Computed values

| crystal | space group | case | functional | remark | result | experimental value |
|---|---|---|---|---|---|---|
| SnGa₂MgAs₄ | I-4, No. 82 | - | r2SCAN+rVV10 | - | shear modulus 34 GPa; Young's modulus 86 GPa | - |
| Ra₆LuAcB₆O₁₈ | R-3, No. 148 | temperature: 300 | DFT (r2SCAN) | - | lattice thermal conductivity in its best direction at 300 K by the Boltzmann equation in r2SCAN 0.89 W/(m K); mean lattice thermal conductivity with one isotope of each element at 300 K by the Boltzmann equation in r2SCAN 0.71 W/(m K); share of the heat-carrying phonons' scattering that is by four-phonon collisions at 300 K by the Boltzmann equation in r2SCAN 15.1 %; free path beyond which half of the heat is carried at 300 K by the Boltzmann equation in r2SCAN 7.6 nm; lattice thermal conductivity along a at 300 K by the Boltzmann equation in r2SCAN 0.62 W/(m K); lattice thermal conductivity along b at 300 K by the Boltzmann equation in r2SCAN 0.62 W/(m K) | - |
| Sb2S3 | R-3m | - | r2SCAN+D4 | - | formation energy -0.24 eV per atom | Sb2S3 (Pnma): formation enthalpy = -141.8 kJ/mol (298 K) |
| Ir₃RhS₆ | R3, No. 146 | - | hybrid DFT (HSE06) | - | calculated least direct gap 2.01 eV; density 8.96 g/cm³; energy above competing phases 0 meV/atom | - |
| Na3CaFe2(PO4)3 | C2/c | - | r2SCAN+U | - | volume 11.6 Å³ per atom | - |
| Pd2AgHg | I4/mmm | - | DFT (r2SCAN) | - | magnetic moment 0.00 μB per atom | - |
| ScAsS | P3m1, No. 156 | - | DFT (LDA) | - | repulsion by spin fluctuations μₛ 0.12 | - |
| CuGe₂O₅ | Pnma, No. 62 | - | hybrid DFT (HSE06) | - | largest atomic moment 0.76 μB; magnetisation 0.00 T | - |
| Pt₅Pd₃Se₈ | P-4, No. 81 | - | hybrid DFT (HSE06) | - | calculated band gap 0.80 eV | - |
| Ir₄Si₅ | P2₁/m, No. 11 | - | DFT (r2SCAN) | - | product of λ and the phonons' mean square energy in r2SCAN 171 meV²; logarithmic mean energy of the phonons that couple in r2SCAN 14.6 meV | - |
| TaSbO₅ | P-1, No. 2 | temperature: 300 | Boltzmann equation in PET-MAD, on a structure that the potential relaxed and DFT didn't | - | mean lattice thermal conductivity at 300 K by the Boltzmann equation in a learned potential 17.18 W/(m K); lattice thermal conductivity in its best direction at 300 K by the Boltzmann equation in a learned potential 22.94 W/(m K); lattice thermal conductivity in its worst direction at 300 K by the Boltzmann equation in a learned potential 13.14 W/(m K); ratio of the best direction's lattice thermal conductivity to the worst's at 300 K by the Boltzmann equation in a learned potential 1.75; mean lattice thermal conductivity with one isotope of each element at 300 K by the Boltzmann equation in a learned potential 17.21 W/(m K); mean width of the phonons, as a share of their frequency, at 300 K by the Boltzmann equation in a learned potential 0.90 % | - |
| ZnMo3Te2Se2 | P1 | - | r2SCANh | with spin-orbit coupling | energy above competing phases 51 meV/atom | - |
| Co₂Ba₅N₄ | P4/ncc, No. 130 | - | DFT (r2SCAN) | - | shear modulus 18 GPa; Young's modulus 48 GPa | - |
| InBi₂K₃S₆ | P-3m1, No. 164 | - | r2SCAN+rVV10 | - | formation energy -1.01 eV per atom | - |
| Al₃Zr₃N | Fd-3m, No. 227 | spin-orbit: if heavy | DFT (r2SCAN) | - | phonon-limited resistivity at 300 K along the best direction in r2SCAN, with any correction for spin-orbit coupling 74.14 μΩ cm; ratio of the highest to the lowest resistivity by direction in r2SCAN, with any correction for spin-orbit coupling 1.00; phonon-limited resistivity at 77 K by Ziman's formula in r2SCAN, with any correction for spin-orbit coupling 7.72 μΩ cm; rise of the phonon-limited resistivity with temperature at 300 K in r2SCAN, with any correction for spin-orbit coupling 0.402 % per K; Drude lifetime of the electrons at 300 K 11.1 fs; plasma energy in r2SCAN 2.44 eV | - |
| TaCu₂AgSe₄ | P-42m, No. 111 | - | DFT (r2SCAN) | - | volume 25.0 Å³ per atom | - |
| rock-salt thallous bromide | Fm-3m, No. 225 | - | DFT (r2SCAN) | - | formation energy -0.97 eV per atom | TlBr (Pm-3m): formation enthalpy = -41.2 kcal/mol (298 K) |
| BeLu₆I₁₂ | R-3, No. 148 | - | DFT (r2SCAN) | - | density 6.06 g/cm³; energy above competing phases 34 meV/atom; cohesive energy 3.64 eV/atom | - |
| PtLaCa (210) | P4/mmm, No. 123 | - | DFT (r2SCAN) | - | work function 2.77 eV | - |
| Zn3Ni13O16 | Pm-3n | - | r2SCAN+U | - | density 6.81 g/cm³; energy above competing phases 22 meV/atom | - |
| WSnS₂ | P6₃/mmc, No. 194 | - | r2SCAN+rVV10 | - | density 7.41 g/cm³; energy above competing phases 174 meV/atom; cohesive energy 5.02 eV/atom; states at Fermi level 0.43 per eV per atom | - |
| Sn₂CuCo₂Hf₂Li | R3m, No. 160 | temperature: 300, bands: hse06, carriers: holes, doping: 19 | strained cells' levels (r2SCAN, without spin-orbit coupling) | - | holes' deformation potential 1.1 eV | - |
| BiSm₈ | I4/mmm, No. 139 | - | r2SCAN+rVV10 | 4f moments left out; the magnetic order is undecided | magnetic moment 0.07 μB per atom | - |
| VBe₂N₃ | Cc, No. 9 | - | DFT (r2SCAN) | - | calculated band gap 1.88 eV | - |
| BeLiP | R3m, No. 160 | - | r2SCAN+rVV10 | - | formation energy -0.59 eV per atom | - |
| Cd₄TeSe₃ | P-43m, No. 215 | - | r2SCAN+rVV10 | - | density 5.65 g/cm³; energy above competing phases 11 meV/atom; cohesive energy 2.64 eV/atom | - |
| Be2GeS4 | I-42m | - | r2SCANh | - | formation energy -0.85 eV per atom | - |
| Ir₃Rh₅O₁₂ | R3, No. 146 | - | DFT (r2SCAN) | - | density 9.92 g/cm³; energy above competing phases 140 meV/atom; cohesive energy 4.88 eV/atom | - |
| In₂LiGeSb | R3m, No. 160 | - | r2SCAN+rVV10 | - | density 5.44 g/cm³; energy above competing phases 17 meV/atom; cohesive energy 3.01 eV/atom; states at Fermi level 0.00 per eV per atom | - |
| CsTiO₁₀N₃ | P2₁, No. 4 | - | r2SCAN+rVV10 | - | volume 15.0 Å³ per atom | - |
| tellurium disulfide (TeS₂) | R-3m, No. 166 | - | HSE06+D3 | - | calculated band gap 0.73 eV | - |
| Cd₃Mg₅Ag₂I₁₈ | C2, No. 5 | - | self-consistent phonons (a learned potential corrected by r2SCAN+rVV10, on DFT's structure as the potential relaxed it when warm) | - | anharmonicity σ, without zero-point motion, at 300 K by SCPH in a potential corrected to r2SCAN 0.36; static frequency of the softest mode that doubles the cell at 300 K by SCPH in a potential corrected to r2SCAN -10 cm⁻¹; static frequency of the lowest optical mode at Γ at 300 K by SCPH in a potential corrected to r2SCAN -11 cm⁻¹; static frequency of the lowest optical mode at Γ, if it's polar, at 300 K by SCPH in a potential corrected to r2SCAN -11 cm⁻¹; lowest static frequency in the superlattice at 300 K by SCPH in a potential corrected to r2SCAN -11 cm⁻¹; volume at 300 K by SCPH in a potential corrected to r2SCAN 35.44 Å³ per atom | - |